- Pt<sub>4</sub>AsTe<sub>3</sub> (#166): DFT (r2SCAN) mean atomic volume 23 Å³ per atom
- SiTeS (P21/c): r2SCAN+D4 mean atomic volume 29 Å³ per atom
- NaLu<sub>2</sub>AgO<sub>4</sub> (#164): r2SCAN+rVV10 mean atomic volume 14 Å³ per atom
- CuMg<sub>4</sub>O<sub>5</sub> (#12): r2SCAN+U mean atomic volume 9 Å³ per atom
- Mg<sub>4</sub>TiTaN<sub>6</sub> (#5): DFT (r2SCAN) mean atomic volume 10 Å³ per atom
- Na<sub>2</sub>MgO<sub>2</sub> (#71): DFT (r2SCAN) mean atomic volume 14 Å³ per atom
- Sc<sub>7</sub>GaN<sub>7</sub> (#156): DFT (r2SCAN) mean atomic volume 12 Å³ per atom
- Rh<sub>2</sub>Te<sub>2</sub>O<sub>6</sub>(TeO<sub>3</sub>) (#9): DFT (r2SCAN) mean atomic volume 13 Å³ per atom
- Si<sub>3</sub>C<sub>4</sub> (#136): hybrid DFT (HSE06) mean atomic volume 10 Å³ per atom
- Sr<sub>2</sub>BiNiO<sub>6</sub> (#14): DFT (r2SCAN) mean atomic volume 13 Å³ per atom
- RaAc<sub>7</sub>Sb<sub>5</sub>Te<sub>2</sub>Se (#123): r2SCAN+rVV10 mean atomic volume 38 Å³ per atom
- WF<sub>4</sub> (#71): r2SCAN+rVV10 mean atomic volume 13 Å³ per atom
- KRhGa<sub>2</sub> (#129): r2SCAN+rVV10 mean atomic volume 27 Å³ per atom
- Zn4Al6S13 (I-43m): DFT (r2SCAN) mean atomic volume 23 Å³ per atom
- Y7ThB16 (P6/mmm): DFT (r2SCAN) mean atomic volume 12 Å³ per atom
- Ti<sub>9</sub>Fe<sub>4</sub>Ir<sub>3</sub>Bi<sub>2</sub> (#99): DFT (r2SCAN) mean atomic volume 16 Å³ per atom
- Ba<sub>5</sub>Sr<sub>12</sub>ZnFe<sub>12</sub>N<sub>24</sub> (#1): DFT (r2SCAN) mean atomic volume 19 Å³ per atom
- Ti24CuC9N12 (P-3m1), no spin: DFT (r2SCAN) mean atomic volume 10 Å³ per atom
- NiRuAl<sub>2</sub> (#225): DFT (r2SCAN) mean atomic volume 12 Å³ per atom
- Hg2(BF4)F3 (R-3): HSE06+D3 mean atomic volume 17 Å³ per atom
- AlTiAsO<sub>6</sub> (#150): DFT (r2SCAN) mean atomic volume 9 Å³ per atom
- Hf<sub>2</sub>In<sub>2</sub>N (#194): r2SCAN+rVV10 mean atomic volume 18 Å³ per atom
- Zr3Si3TeSe2 (Cmm2): r2SCAN+rVV10 mean atomic volume 20 Å³ per atom
- ScIn<sub>7</sub>O<sub>12</sub> (#15): DFT (r2SCAN) mean atomic volume 13 Å³ per atom